Simulation summary

When Cr$_{3}$CN (Cmcm, orthorhombic) is calculated with LDA, the electronic density of states near the Fermi level (within about 0.4 eV) is 0.872 states/eV per atom.
We ran rev-vdW-DF2 on ordered In$_{0.5}$Ga$_{0.5}$SbSeTe$_{2}$ (Pm, monoclinic) and found that its volume is 29.3 Å³ per atom.
When the (100) surface of EuZn2Sn2 (P4/nmm) (4.5 Å film) is calculated with PBEsol, the vacuum work function is 4.06 eV.
We ran r2SCAN on Sn replacing In (Sn(In)) (site 1 of 4) in In4GaAlSb6 (C2) (Sn doping level: 8.33%) and found that its electronic density of states near the Fermi level (within about 0.4 eV) is 0.385 states/eV per atom.